compound & symmetry & system & theory & remark & result \\
\hline
α-quartz germanium oxide & - & Ni interstitial & G₀W₀@r²SCAN + r²SCAN relaxation energies & a lower state may be missing; less sure for a partly filled d or f shell; the host's gap may be too narrow; a doubtful quasiparticle; not converged with the cell's size; not checked against measurements & (0/+1) level relative to the valence band maximum 5.96 eV \\
wurtzite zinc(II) oxide & - & vanadium-for-Zn substitution, charge +1, spin 1, about C3v symmetry, nucleus: Zn with 4 O at 1.96 to 2.02 Å, 3.26 Å from the atom with the most spin, mean of 3 alike & DD-PBE0 on HSE06 geometries & the isotropic part lacks core polarization & isotropic part of the zinc-67 hyperfine coupling 2.22 MHz; ⁶⁷Zn anisotropic hyperfine constant b (A∥ = a + 2b) 0.16 MHz \\
thermal ALD cycle [RhCl(PF3)2]2/purge/Si2H6/purge for Rh growth on Rh(100) & - & doses: 10 Pa for 2 s then 100 Pa for 10 s, with 5 s purges & a mean-field microkinetic model on RPBE//rev-vdW-DF2 (worse than guessing on published processes) & this model missed its lab check; some by-products' volatility is assumed; self-limited growth, with solid RhSi favoured & net Rh loading per cycle at T = 100 °C 29 atoms/nm² \\
zinc-blende CdTe & F-43m & vacancy of Cd next to interstitial H, charge +1 & r²SCAN & - & mean Bader charge on 3 Te atoms at 5.1 Å from the defect centre -0.58 e; mean Bader charge on 2 Cd atoms at 5.1 Å from the defect centre 0.58 e; mean Bader charge on 3 Cd atoms at 5.2 Å from the defect centre 0.58 e \\
reaction AlH3(N(CH3)3)* → AlH2(N(CH3)3)* + H* on Al-terminated γ-TiAl(110) precovered with 8.8 Cl per nm² & - & lateral cell area: 1.37 nm² & harmonic transition-state theory on r²SCAN+rVV10//rev-vdW-DF2 & the same calculation in rev-vdW-DF2 missed its lab check on clean surfaces' barriers; the surface itself rearranges; the layer rearranges into a lower form than its reference; an adsorbed state may be short-lived; it may split as it lands; the layer has a lower arrangement that the search missed; counts from the reactant's rearranged layer; the search may have missed a lower arrangement of the layer; may include a further rebuilding of the surface; the layer is metastable; no saddle, as the path falls straight to the products; the slab's lower magnetic state isn't used; may be too fast, as any rise to the separated fragments isn't counted & log10 k$_f$(200 °C) in s⁻¹ 9.7; log10 k$_f$(300 °C) in s⁻¹ 10.1; log10 k$_f$(400 °C) in s⁻¹ 10.4 \\
reaction Ni(iPr-amd)2* → Ni(CH3CH(CH2)NC(CH3)NCH(CH3)CH3)(iPr-amd)* + H* on Al/Ni-terminated NiAl(110) precovered with 0.6 iPr-amd per nm² & - & 1.64 nm² cell, iPr-amd: N,N'-diisopropylacetamidinate & rev-vdW-DF2 & this method missed its lab check on clean surfaces' barriers; the layer rearranges into a higher form than its reference, and a lower one may exist & E$_a$ from the adsorbed reactant 0.98 eV \\
(CH3)2NNH2 adsorbed on Ru(0001) precovered with 5.9 Cl per nm² & - & 1.02 nm² cell & rev-vdW-DF2 & - & d(N_ads–Ru_surf), shortest 2.20 Å; adsorbate C–N bond length 1.46 Å; N–N bond distance in the adsorbate 1.45 Å \\
ordered GeSe$_{0.25}$S$_{0.75}$ & #2 & Ti-for-Ge substitution, ordered alloy, Wyckoff position 2i, coordinated by 3 S at an average distance of 2.44 Å & HSE06 & less sure for a partly filled d or f shell; this method missed its lab check & (0/+1) level relative to the valence band maximum 0.64 eV; (0/+1) level's depth below the conduction band minimum 0.99 eV \\
an O vacancy near the interface of amorphous ZrO2 on amorphous SiO2 & - & 2.0 Å into the amorphous ZrO2 from interface 2, at a site bonded to 3 Zr & HISS & one site in one model; shallow levels aren't counted; a lower structure may be missing & thermodynamically stable charge state with E$_F$ at the valence band maximum of amorphous ZrO$_2$ 2 e; stable charge q with the Fermi energy at the amorphous ZrO$_2$ conduction-band edge 0.00 e \\
Br-precovered (8.8 atoms/nm²), Si-terminated C54-TiSi$_2$(111) with adsorbed SiH$_3$CH$_3$ & - & lateral cell area: 1.36 nm² & rev-vdW-DF2 & the surface itself rearranges; an adsorbed state may be short-lived; the layer has a lower arrangement that the search missed; the search may have missed a lower arrangement of the layer; may include a further rebuilding of the surface; the layer is metastable & net charge of the adsorbed species by Bader analysis -0.01 e; adsorbate-induced work function change 0.04 eV; upper end of the adsorbate's harmonic vibrational spectrum 3029 cm^-1 \\
Al$_2$SiO$_5$ film on the GaN(0001) substrate & - & N atom (bonded to 1 Si at 1.89 Å and 3 Ga at 1.97 to 1.98 Å; bonded to the added Si; 1.6 Å into the GaN from the interface at the Ga face (0001) of GaN) at a Ga dangling bond (backed by three N) with Si in place of the Ga (charge 0; 0.7 Å into the GaN from the interface at the Ga face (0001) of GaN) in a stack & PBEsol ΔSCF on HSE06 geometries & atoms' shifts narrowly missed their lab check; one small model of the interface & N 1s BE shift vs. the same atom without the defect 0.16 eV; initial-state N 1s binding energy shift relative to the same atom in the defect-free structure 0.27 eV; final-state term of ΔE$_B$(N 1s) relative to the same atom in the defect-free model -0.11 eV \\
amorphous InGaZnO$_4$ with an amorphous SiO$_2$ overlayer & - & Zn atom (bonded to 1 N at 1.91 Å and 3 O at 1.92 to 2.08 Å; bonded to the added N; 0.5 Å into the amorphous InGaZnO4 from the interface) at an O vacancy with added N (charge +1; 0.3 Å into the amorphous InGaZnO4 from the interface) in a stack & r²SCAN ΔSCF on HSE06 geometries & atoms' shifts narrowly missed their lab check; one small model of the interface; includes a wider rearrangement of the stack & Zn 2p XPS peak shift toward higher binding energy from the average position inside the amorphous InGaZnO$_4$ before the defect is introduced 0.30 eV \\
4H-carborundum & #186 & Mg-for-Si substitution paired with a vanadium-for-Si substitution, 4H polytype, charge 0, spin 1/2, on the hexagonal site of Si and the quasi-cubic site of Si, about C1 symmetry, nucleus: Si with 4 C at 1.86 to 1.89 Å, 1.86 Å from the atom with the most spin & HSE06 & - & Voronoi atomic spin population ρ 0.002 electrons; PAW-sphere s spin population of the atom -0.003 electrons; p contribution to the site's PAW-sphere spin magnetisation -0.007 electrons; d-orbital spin population in the atom's PAW sphere 0.009 electrons \\
GaAs(110) clean surface & - & reaction PH3(g) → PH2* + H* (dissociative adsorption; PH2 goes to the Ga atom and H to the N atom) at two bonded surface atoms (bare Ga and bare N), lateral cell area of 1.35 nm² & ωB97M-V//r²SCAN+rVV10 & not checked against measurements & adsorption energy before reaction (negative if bound) -0.79 eV; energy of the product relative to the separated reactants -1.68 eV; energy of the product at the best site found, relative to the separated reactants -1.97 eV \\
NbSi2 & P6222 & C40 structure, in tension along [0001], other stresses relaxed & r²SCAN & past the first instability in r2SCAN & [2$\bar{1}$$\bar{1}$0] lateral strain at a longitudinal tensile strain of 17.5% -2.5 %; [2$\bar{1}$$\bar{1}$0] lateral strain at a longitudinal tensile strain of 20% -2.8 %; [2$\bar{1}$$\bar{1}$0] lateral strain at a longitudinal tensile strain of 22.5% -3.1 % \\
wurtzite aluminium nitride & #186 & O-for-N substitution, q = -1, O displaced from the lattice site after relaxation & r²SCAN + T-matrix & not checked against measurements; the defect's scattering is probably a little low; a charged defect's resonance can depend on the cell's size & lowest resonance frequency in phonon scattering from the phase shifts, including broad resonances 2.6 THz \\
reaction AlH3(N(CH3)3)* → AlH3* + N(CH3)3* on Al-terminated Al3Ti(110) precovered with 3.6 CH3CH(CH3)O per nm² & - & lateral cell area: 1.4 nm² & harmonic transition-state theory on RPBE//rev-vdW-DF2 & the layer rearranges into a higher form than its reference, and a lower one may exist; the barrier may be far too high, as the top wasn't joined to the reactant; no saddle, as the path falls straight to the products; may be too fast, as any rise to the separated fragments isn't counted & decadic logarithm of the reactive sticking coefficient at 300 °C in the absence of blocking by the layer -18.8 \\
rhombohedral barium titanium oxide & - & Ni interstitial & r²SCAN with HSE06 band edges & a lower state may be missing & ZPL energy for hole capture by the +1 charge state 2.84 eV; d$_{FC}$ (hole capture, initial charge state +1) 1.29 eV; mean phonon energy ħω for hole capture at q = +1 60 meV; lower bound on the electron–phonon coupling strength (Huang–Rhys S) for hole capture at defect charge +1 21.6; ΔE$_b$ (classical, nonradiative hole capture, q = +1) 0.47 eV; PL band width W(300 K) for hole capture by the +1 state 0.72 eV \\
a-In-Zn-O (cation ratio In:Zn = 2:1) & - & O atom (bonded to 4 In; 3.82 Å from the defect) at interstitial H (charge +1; as a hydroxyl; nearest metals In at 2.6 Å, In at 2.6 Å, In at 2.9 Å, In at 3.4 Å and In at 3.5 Å) & LAK on r²SCAN geometries & such values missed their lab check; a learned potential made the glass & oxygen-17 quadrupolar coupling C_Q -1.80 MHz \\
S in fcc Cu: grain-boundary diffusion, Σ9 (114)[1$\bar{1}$0] symmetric tilt & - & - & r²SCAN & this method missed its lab check & E$_m$(S_Cu–V_Cu) along [1$\bar{1}$0] 0.62 eV; E$_m$(S_Cu–V_Cu) along [22$\bar{1}$] 0.87 eV; S interstitial(cy) migration barrier along [1$\bar{1}$0] 0.35 eV; S interstitial(cy) migration barrier along [22$\bar{1}$] 1.25 eV \\
rhenium & #194 & vacancy-mediated migration of Os, substitutional on the Re site, paired with V_Re & PBEsol on r²SCAN geometries & not checked against measurements & migration barrier in all three dimensions 2.31 eV; highest transition-state energy among the impurity hops, referenced to the ground-state impurity–vacancy complex 2.31 eV; solute–vacancy binding energy (positive = attractive) 0.03 eV \\
(100)-oriented Si slab with a 2×1 reconstruction and every dimer atom singly terminated by F & - & one impact of a neutral 25 eV Xe atom, normal incidence at 0 K, aimed 0.1 Å off the highest Si, the path missing an F 1.5 Å above the top by 0.59 Å and a top-level Si by 0.10 Å, z measured downward from the host's highest atom, negative above it & r²SCAN molecular dynamics & one trajectory, not a mean & potential energy change at 482.3 fs 11.96 eV; potential energy change at 524.3 fs 11.87 eV \\
aqueous cleavage of the Sn-O bond of Sn(OH)3-OZn(OH)(H2O)2 (a cluster model of an oxide of In, Ga, Zn or Sn, such as IGZO or ITO) by acid hydrolysis with H3O⁺ & - & microsolvated by 3 additional H2O, c(etchant) = 1 mol/L, bond hydrolysis & r²SCAN-D4/SMD//B3LYP-D4 & this method missed its lab check; the metal has fewer neighbors than in many solids, so may react far more easily than its film; the metal may hold too few waters; ωB97M-V's barriers on metals are below measured ones; forms with a further bridge, which can be much lower, were left out & overall free-energy barrier ΔG‡ (25 °C, largest climb from the reactants or any earlier minimum) 42.5 kJ/mol; log10 of the pseudo-first-order Eyring rate constant per bond in s⁻¹ at 25 °C and 1 mol/L etchant 5.3 \\
N substituting for O near the interface of Al$_2$O$_3$ on Al$_{0.25}$Ga$_{0.75}$N(0001) & - & 2.8 Å into amorphous Al$_2$O$_3$ from interface 1 (Ga face, (0001), of Al$_{0.25}$Ga$_{0.75}$N), site bonded to 4 Al & HISS & one site in one model; the same calculation in HSE06 missed its lab check & (+3/+2) charge transition level above the VBM of Al$_{0.25}$Ga$_{0.75}$N 0.99 eV \\
HfZrO4 & Pc & Mn on Hf's site, polar orthorhombic phase, Hf and Zr in alternate (001) planes, charge +1, spin 2, about C1 symmetry, nucleus: O with 1 Mn at 1.90 Å, 1 Hf at 2.10 Å and 1 Zr at 2.26 Å, 1.9 Å from the atom with the most spin & HSE06 & a state with opposed spins is lower; the ground state is unsure & p contribution to the site's PAW-sphere spin magnetisation 0.125 electrons \\
theta-aluminium oxide & - & F-for-O substitution, on O bonded to 3 Al at 1.79 Å on average, magnetization 1 μB per cell at charge 0 and 0 μB per cell at charge -1, not the lowest-energy form at charge -1 & HSE06 & one charge is never the lowest (negative U) & (−1/0) level relative to the valence band maximum 5.85 eV; (−1/0) level's depth below the conduction band minimum 0.73 eV \\
zinc-blende indium(III) phosphide & #216 & C-for-P substitution paired with a P vacancy, charge +1, spin 1/2, about Cs symmetry, nucleus: In with 4 P at 2.55 to 2.58 Å, 4.1 Å from the atom with the most spin & HSE06 & this charge is never the stable one & Voronoi atomic spin population ρ 0.009 electrons; PAW-sphere s spin population of the atom 0.002 electrons; p contribution to the site's PAW-sphere spin magnetisation 0.005 electrons; d-orbital spin population in the atom's PAW sphere 0.002 electrons \\
α-cristobalite SiO$_2$(101) surface with 4.9 single silanol groups per nm² & - & band of the Si-O stretch of OH bonded to Si (mixed with the bend of OH bonded to Si; motion of the slab's own bonds; the higher in wavenumber of 2 such; 3 modes per cell) at the reacting site after the step O-H* + HfCp2Me2 → O-Hf(C5H5)2Me* + CH4, A$_{cell}$ = 1.6 nm² & PBEsol & such values missed their lab check in r2SCAN+rVV10; the product may have lower forms & ω$_{harm}$ (intensity-weighted mean) 965 cm^-1 \\
SiO$_2$ on strain-free, (001)-oriented Si$_{0.25}$Ge$_{0.75}$ & - & Ge dangling bond (backed by two Si and one Ge) with added F (charge 0; 0.6 Å into the Si0.25Ge0.75 from the interface; nearest its centre are F at 0.9 Å, Ge at 0.9 Å and Si at 2.7 Å) in a stack & PBEsol on HSE06 geometries & atoms' shifts narrowly missed their lab check; one small model of the interface; the alloy is an ordered stand-in & initial-state shift in the 2p binding energy of one germanium atom caused by the defect centered 4.2 Å away 0.05 eV; initial-state shift in the 2p binding energy of one silicon atom caused by the defect centered 4.2 Å away -0.17 eV; initial-state shift in the 1s binding energy of one oxygen atom caused by the defect centered 4.4 Å away -0.12 eV; initial-state shift in the 1s binding energy of one oxygen atom caused by the defect centered 4.5 Å away -0.14 eV \\
Cl* on Si-terminated tetragonal MoSi$_2$(112) pre-covered with 4.0 PF$_3$ nm⁻² & - & lateral cell area: 1.24 nm² & rev-vdW-DF2 & the surface itself rearranges; the layer rearranges into a lower form than its reference; an adsorbed state may be short-lived; the layer has a lower arrangement that the search missed; the search may have missed a lower arrangement of the layer & d(Cl_ads–Si_surf), shortest 2.11 Å \\
isolated V atom on substrate-free 1T-PtS$_2$ single layer with a cross-layer S vacancy pair on nearest-neighbour top and bottom sites & - & - & RPBE on r²SCAN+rVV10 geometries & not checked against measurements; may not be converged; the empty opening is metastable; a lower state that displaces an atom of the sheet isn't counted & out-of-plane migration barrier through the layer, starting at the deepest site 0.57 eV \\
a-In-Zn-O (cation ratio In:Zn = 1:1) & - & In atom (bonded to 6 O; 3.71 Å from the defect) at an O vacancy (charge 0; the missing O was bonded to 2 In and 2 Zn; nearest metals In at 1.7 Å, In at 2.0 Å, Zn at 2.1 Å, Zn at 2.5 Å and In at 3.6 Å) & HSE06 on r²SCAN geometries & such values missed their lab check, which had only other elements; a learned potential made the glass & C_Q (e²qQ/h) of ¹¹⁵In -125 MHz \\